Computed values

Q: What does optB88-vdW give for ordered Sn0.5Ge0.5Se2 (space group C2/m, No. 12)?
A: The bulk modulus is 32 GPa.

Task: estimate the PET-MAD-S 1.6 (machine-learned potential) result for RaCd2Bi2 (space group P-3m1, No. 164).
Answer: bulk modulus 43 GPa

Task: estimate the PET-OMat-S (machine-learned potential) result for RuCu (space group I41/amd).
Answer: bulk modulus 204 GPa

Q: What does r2SCAN give for half-Heusler NbIrSn?
A: The bulk modulus is 188 GPa.

Task: estimate the PET-MAD-S 1.6 (machine-learned potential) result for ordered KGe0.5Sn0.5Bi (space group P3m1, No. 156).
Answer: bulk modulus 22 GPa

Task: estimate the PBEsol result for Ti3Zn6SiGe2 (space group C2/m, No. 12).
Answer: bulk modulus 124 GPa

Task: estimate the PBEsol result for Ba2LaPdO6 (space group Fm-3m, No. 225).
Answer: bulk modulus 131 GPa

Task: estimate the PBEsol result for Hf4AlB2Te (space group P-6m2, No. 187).
Answer: bulk modulus 120 GPa

Task: estimate the EAM (force field) result for Ti8Ni2AgPd (space group I4/mmm).
Answer: bulk modulus 111 GPa

Task: estimate the PBEsol result for ordered Ba0.5Sr1.5MgSbAs (space group Cm, No. 8).
Answer: bulk modulus 38 GPa

Task: estimate the MACE-MPA-0 (machine-learned potential) result for ZrPtGa2 (space group Cmcm).
Answer: bulk modulus 139 GPa

Q: What does PBEsol give for Zr4AgGa (space group I422)?
A: The bulk modulus is 116 GPa.

Q: What does PET-OMAD-S (machine-learned potential) give for Ti2BP (space group P63/mmc, No. 194)?
A: The bulk modulus is 160 GPa.

Task: estimate the MACE-MPA-0 (machine-learned potential) result for PdCu2In (space group P4/mmm, No. 123).
Answer: bulk modulus 119 GPa

Q: What does SOGGA give for FeAlGa (space group Fdd2, No. 43)?
A: The bulk modulus is 164 GPa.

Q: What does r2SCAN give for BeHgS2 (space group R3m)?
A: The bulk modulus is 70 GPa.

Q: What does PET-MAD-S 1.6 (machine-learned potential) give for WVGeSi3 (space group Amm2, No. 38)?
A: The bulk modulus is 183 GPa.

Task: estimate the PBEsol+D3 result for Li2SrO2 (space group P-3m1).
Answer: bulk modulus 90 GPa

Task: estimate the PBEsol result for ordered Hf0.5Zr0.5Au2CuZn2 (space group C2/m, No. 12).
Answer: bulk modulus 141 GPa

Q: What does PBEsol give for VFeBi (space group P63/mmc)?
A: The bulk modulus is 140 GPa.

Q: What does HSE06 give for LiSeSbS (space group Pm, No. 6)?
A: The bulk modulus is 25 GPa.

Task: estimate the HSE06 result for Ti4Ru (space group R-3m).
Answer: bulk modulus 156 GPa

Task: estimate the MACE-MPA-0 (machine-learned potential) result for Sr2PbSnO6 (space group P21/c, No. 14).
Answer: bulk modulus 124 GPa

Task: estimate the PBEsol result for Mg2PdO4 (space group Cmmm).
Answer: bulk modulus 119 GPa